Calculated properties

According to LAK + Boltzmann transport with a constant mean free path, monoclinic Nb6C5 [C2/m] (r2SCAN structure, axes c < a < b) (remark: not checked against measurements) has a transverse ordinary magnetoresistance Δρ/ρ0 (three-axis mean, B × mean free path = 100 T·nm) of 2.2 %, a transverse ordinary magnetoresistance Δρ/ρ0 (three-axis mean, B × mean free path = 1000 T·nm) of 71 %, a longitudinal orbital MR (three-axis average, field × mean free path = 100 T nm) of 0.98 % and a longitudinal orbital MR (three-axis average, field × mean free path = 1000 T nm) of 20 %.
According to LAK on r2SCAN geometries, an H atom (neighbours Ga at 1.94 Å (which has 4 O), Ga at 2.15 Å (4 O); nearest O at 2.29 and 2.37 Å; H at 0.910 Å) at an O vacancy holding two H (charge +1; as H2; the missing O was bonded to 4 Ga; nearest metals Ga at 1.9 Å, Ga at 2.2 Å, Ga at 2.3 Å, Ga at 2.3 Å and Ga at 3.3 Å) in amorphous In-Ga-O with In:Ga = 1:2 (remark: not checked against measurements; a learned potential made the glass; this form is never the stable one in HSE06) has a ¹H isotropic hyperfine coupling constant of 316 MHz, a smallest-magnitude eigenvalue of the ¹H hyperfine matrix of 308 MHz, a second-strongest principal hyperfine coupling to the hydrogen-1 nucleus of 310 MHz and an A_max(¹H) (hyperfine principal value of largest magnitude) of 329 MHz.
According to r2SCAN, an O atom (bonded to 2 In, 1 Ga and 1 Zn; to 1 In, 1 Ga and 1 Zn without the defect; 3.12 Å from the defect) at an O vacancy (charge +2; the missing O was bonded to 2 In and 2 Zn; nearest metals Zn at 1.8 Å, In at 2.3 Å, Zn at 2.9 Å, In at 2.9 Å and Zn at 3.2 Å) in amorphous mixed oxide of indium, gallium and zinc in the atomic proportions 2:1:2 (remark: not checked against measurements; a learned potential made the glass; without the cell's charged background, about 0.2 eV higher per unit of positive charge; with the core hole its sign may differ) has an initial-state O 1s binding energy relative to the average for oxygen in the defect-free film of 0.17 eV and an O 1s binding energy shift in the initial-state approximation, relative to the same atom without the defect of 0.28 eV.
According to rev-vdW-DF2, Ru(10-15) with adsorbed cyclo-C(CHCH2)CHCHCHCHCH has an adsorption-induced change in zero-point energy of -0.05 eV, a net QTAIM charge on the adsorbate of -0.52 e, a Δφ on adsorption at 1.35 nm² per adsorbate of -0.58 eV and a maximum harmonic vibrational wavenumber of the adsorbate of 3094 cm-1.
At the ωB97M-V//ωB97X-D3(BJ) level, the gas-phase dissociation AlH2(NMe3)⁻ → AlH2⁻ + NMe3 (remark: not checked against measurements) shows a dissociation energy D_0 of 0.38 eV.
According to LC-ωPBE + transition-state theory with a kT/h prefactor, a Si dangling bond backed by two C and one N near the nitrided SiO2/4H-SiC(11-20) interface (0.6 Å into the 4H-SiC from interface 1, total charge 0, reaction: Si• + H2O → Si-OH + H) (remark: one path at one site in one model; an end point may not be fully relaxed; more than one step, with one saddle converged; not checked against measurements) has a log10(kf/s⁻¹) with zero-point energy correction at 125 °C of 3.7, a log10(kf/s⁻¹) with zero-point energy correction at 400 °C of 7.7, a log10 of the ZPE-corrected reverse rate constant in s⁻¹ at 125 °C of 0.7 and a log10 of the ZPE-corrected reverse rate constant in s⁻¹ at 400 °C of 5.9.
According to LC-ωPBE-D3(BJ)/SMD//B3LYP-D4, the aqueous cleavage of the Si-Si bond of Si(SiH3)2(OH)-SiH3 (a cluster model of silicon) by HF (2 further explicit waters, etchant at 1 mol/L, associative path) (remark: this method missed its lab check) has a free energy of the pre-reaction complex with respect to the isolated reactants at 25 °C of 22.4 kJ mol⁻¹, a Gibbs energy change at 25 °C on going from the separated reactants to transition state 1 (Si-F formation accompanied by 2 H transfers) of 76.9 kJ mol⁻¹, a relative Gibbs energy of the intermediate adduct (25 °C, separated reactants taken as zero) of 76.0 kJ mol⁻¹, a G_rel of TS2 (Si–Si scission + 2 H transfers, 25 °C, zero at isolated reactants) of 124.7 kJ mol⁻¹ and a Gibbs free energy of the product complex relative to the separated reactants at 25 °C of -71.0 kJ mol⁻¹.
According to PBEsol, anatase-type TiO2 with 1 Mg on the Ti sublattice and 1 Mg in interstitial positions per 8 formula units (energetically preferred among sampled configurations, mechanically free, P1 structure, axes a ≤ b of the anatase parent cell) (remark: the same calculation in r2SCAN+rVV10 missed its lab check; the cell is polar, so this may be a frozen ferroelectric's response) has a soft-mode frequency along the a axis of 138 cm-1, a b-axis soft-mode frequency of 187 cm-1, a soft-mode frequency (E ∥ c) of 361 cm-1, a ratio of the soft-mode dielectric strength to the ionic permittivity along a of 0.11, a Δε_soft/ε_ion along b of 0.35 and a soft-mode fraction of the ionic dielectric constant along c of 0.09.
According to PBEsol, the band of the skeletal bend at C bonded to two C and Si (mixed with the C-C stretch of CH bonded to two C; Si-C stretch of C bonded to two C and Si; one mode per cell) at the reacting site after the step O-H* + SiPh(OMe)3 → O-SiPh(OMe)2* + MeOH on amorphous SiO2 with 4.1 OH per nm² (1.5 nm² cell) (remark: such values missed their lab check in r2SCAN+rVV10; one small patch, and a learned potential made the glass; the product may have lower forms) has a harm. freq. of 1122 cm-1.
At the r2SCAN+rVV10 level, a free-standing (110) slab of polar orthorhombic (Pca21) HfO2 with 8 cation layers (polar c axis, coverage of 5 H2O per 36 Å² on each face) (remark: not checked against measurements; some molecules are loosely bound and turn easily; sensitive to the arrangement of H) shows a vacuum-level difference ΔE_vac between the two sides (absolute value) of 0.20 eV and a Δ(E_vac − E_VBM) relative to the bare film (bulk VBM, mean of the two faces) of -0.42 eV.
According to r2SCAN+rVV10//rev-vdW-DF2, the reaction MoCl2* → MoCl* + Cl* on Mo(110) (remark: this method puts whole depositions too far uphill) has a surface reaction energy ΔE, each adsorbate in its own cell of -0.01 eV.
According to HSE06 on r2SCAN+rVV10 geometries, GaN (wurtzite, P6_3mc) (+2% biaxially strained (0001) film, concerted polarization flip through the flat-layered hexagonal structure) has a computed bandgap (at the transition state) of 2.96 eV.